Computed values

With HSE06, we obtain for the (100) surface plane of orthorhombic potassium aurate (space group Cmcm, orthorhombic) (10.8 Å thick layer) an ionization energy of 4.77 eV.
Calculations on selenium on the bromine site (next to 2 Lu) in a sheet of LuScS2Br2 (1/12 substitution) with HSE06 yield a unit cell dimension a of 3.867 Å, a lattice parameter b of 5.184 Å, a distance between the outermost atomic planes of 6.044 Å, a doped-site bond distance d_avg, averaged over the 2 nearest neighbours of 2.818 Å and a per-atom area change ΔA/A0 of 0.126 %.
Calculations on HfNi5 (space group F-43m) with HSE12s yield a theoretical bandgap of 0.00 eV.
With SG4, we obtain for a neutral scandium-site vacancy in hexagonal scandium monoselenide (space group P6_3/mmc, hexagonal) (calculated in a cell of 32 atoms) a density of states within about 0.4 eV of the Fermi energy of 0.437 states/eV per atom.
With r²SCAN-L, we obtain for cubic Zr3V3C (space group Fd-3m, cubic) (remark: doubtful: it includes the strain energy of another functional's geometry) an E_f of -0.24 eV/atom.
With MGGAC, we obtain for a two-dimensional crystal of trigonal Zr3S5Te (space group P31m, trigonal) (1 layer thick) a conduction band minimum below the vacuum level of 5.27 eV.
With r²SCAN+D3(BJ)-ATM, we obtain for platinum on the lithium site in orthorhombic Cs2LiPO4 (space group Cmc2_1, orthorhombic) (1/4 substitution) a cell spin magnetic moment of 1 Bohr magnetons and a highest spin magnetic moment among all atomic sites of 0.561 Bohr magnetons.
Calculations on the (100) surface plane of tetragonal VW4Si3 (space group I4/mcm, tetragonal) (9.6 Å thick layer) with HSE12s (remark: doubtful: it includes the strain energy of another functional's geometry) yield a surface energy γ of 3.28 J/m2.
With r²SCAN, we obtain for the (100) surface plane of orthorhombic europium(II) iodide (space group Pnma, orthorhombic) (12.1 Å thick layer) a conduction band minimum below the vacuum level of 2.70 eV.
With SevenNet-l3i5 (machine-learned potential), we obtain for a neutral Cu-on-Te antisite (6-fold site) in CaLaCuTe3 (space group Cmcm) (36-atom cell, from the pure elements) an E_form of 2.92 eV.
Calculations on orthorhombic ScCo2Zn (space group Cmcm, orthorhombic) with r²SCAN (remark: doubtful: it relaxed to a cell whose proportions differ from the given one's by over 8%) yield a net magnetization of 0.50 Bohr magnetons per atom.
Calculations on a neutral zirconium antisite on the indium site (site 1 of 2) in hexagonal Zr3In (space group P6_3/mmc, hexagonal) (32-site supercell, μ_Zr at the Zr-rich limit) with HSE06 (remark: doubtful: it includes the strain energy of another functional's geometry) yield an E_form of 0.50 eV.